DFT results

SrMgZnGa2 (I-4m2), (100) surface, 6.5 Å film by HSE06 hybrid DFT (remark: doubtful: it includes the strain energy of another functional's geometry) -> surface energy σ 0.96 J/m²
hexagonal RuIr<sub>3</sub> (P6<sub>3</sub>/mmc) by r2SCAN+SOC -> D(E) averaged from about 0.2 eV below to about 0.2 eV above E<sub>F</sub> 1.062 states/eV per atom
triclinic Mn<sub>2</sub>FeCo<sub>7</sub> (P1) by DFT (PBEsol) -> average distance from Co to its 8 nearest neighbors 2.418 Å
TaRuB (Pmma), Nb substituting for Ta (11-fold site), 1 in 12 by r2SCAN-L (remark: doubtful: the cells may differ in a second way, such as a distortion that only some of them made, so their differences needn't come from the stated change) -> D(E) averaged from about 0.4 eV below to about 0.4 eV above E<sub>F</sub> 0.485 states/eV per atom
tetragonal Ga<sub>6</sub>PAs<sub>5</sub> (P-4m2) by DFT-LDA -> calculated largest gap near E<sub>F</sub> 0.577 eV, calculated gap between the highest occupied and lowest unoccupied levels 0.577 eV
orthorhombic ordered Cd<sub>0.8</sub>Zn<sub>0.2</sub>S<sub>0.2</sub>Te<sub>0.8</sub> (Imm2) by DFT (PBEsol) -> electron effective mass m* 0.06 m_e
(100) orthorhombic CaAg<sub>2</sub>GeS<sub>4</sub> surface (I222), 10.2 Å film by r2SCAN meta-GGA -> valence band maximum below the vacuum level 5.71 eV
(001) orthorhombic AgCu surface (Cmmm), 12.4 Å film by EAM (force field) -> surface energy σ 1.22 J/m²
monoclinic Ti<sub>6</sub>CoRu<sub>7</sub>Al<sub>2</sub> (C2) by r2SCAN meta-GGA -> atomic volume 13.9 Å^3/atom
monoclinic Au<sub>3</sub>Ag<sub>7</sub> (C2/m) by DFT (PBEsol) -> minimum nearest-neighbour distance 2.860 Å
(100) orthorhombic Ga<sub>5</sub>NPAs<sub>3</sub> surface (Imm2), 7.6 Å film by r2SCAN meta-GGA -> valence band maximum below the vacuum level 5.01 eV
rhombohedral ordered In<sub>0.75</sub>Al<sub>0.25</sub>As (R-3m), Al<sub>As</sub> (q = 0) (next to 6 In), 32-atom cell, from the pure elements by r2SCAN meta-GGA (remark: doubtful) -> formation energy E<sub>f</sub> 0.97 eV
(010) orthorhombic La<sub>2</sub>AlSi surface (Amm2), 9.0 Å film by PBEsol+SOC -> surface energy σ 1.19 J/m²
rhombohedral La<sub>2</sub>TeH<sub>4</sub> (R-3m), P<sub>Te</sub>, 14.3% P by DFT-LDA (remark: doubtful) -> total spin moment m<sub>s</sub> of the cell 0.333 μB, largest local magnetic moment (spin contribution) 0.212 μB
rhombohedral BaBi<sub>2</sub>Al<sub>2</sub>O<sub>7</sub> (R32), Ge<sub>Bi</sub>, 1 in 8 by HSE06 hybrid DFT -> calculated largest gap near E<sub>F</sub> 2.321 eV, calculated gap between the highest occupied and lowest unoccupied levels 2.321 eV, total spin moment m<sub>s</sub> of the cell 1 μB, largest local magnetic moment (spin contribution) 0.123 μB
rhombohedral CaUO<sub>4</sub> by HISS+SOC (remark: doubtful) -> hole conductivity effective mass (directional harmonic mean) 2.211 m_e